First-principles data

1. Pd-Zn-In compound Pd4Zn3In2 [C2/m]: r²SCAN interband contribution to ε2 at 0.5 eV 41, interband contribution to ε2 at 0.75 eV 25, interband contribution to ε2 at 1 eV 19, interband contribution to ε2 at 1.25 eV 15, interband contribution to ε2 at 1.5 eV 13, interband contribution to ε2 at 2 eV 7.8
2. Y6Sn2ON [Fm-3m]: r²SCAN ΔHf -1.40 eV atom⁻¹
3. thallium lanthanum yttrium selenide (Tl3LaY2Se6) [C2/m]: r2SCAN+rVV10 per-atom electron population of the occupied Y(4d) states 1.7, per-atom electron population of the occupied Se(4p) states 4.6, band center ε_4p − E_VBM of occupied Se states -2.49 eV
4. scandium zirconium antimonide (ScZrSb2) [R-3m]: r2SCAN+rVV10 interband contribution to ε2 at 0.5 eV 12, interband contribution to ε2 at 0.75 eV 14, interband contribution to ε2 at 1 eV 12, interband contribution to ε2 at 1.25 eV 11, interband contribution to ε2 at 1.5 eV 12, interband contribution to ε2 at 2 eV 14
5. strontium indium aluminum sulfide (SrInAlS4) [Cmcm]: r2SCAN+rVV10 ΔHf -1.41 eV atom⁻¹
6. lanthanum indium sulfide (La9In5S21) [R3]: r²SCAN mean Bader atomic volume of lanthanum 21.1 Å³, mean Bader atomic volume of indium 16.3 Å³, mean Bader atomic volume of sulfur 28.4 Å³
7. Fe-Al compound Fe3Al5 [P4/mmm]: r²SCAN d(log moment)/d(log volume) 5.67, bulk modulus (K) 123 GPa
8. IrLa4PSe2 [P2/m]: r2SCAN+rVV10 lightness in the CIE L*a*b* color space 64, CIELAB a* -4, b* value -6, C* (CIELAB color) 7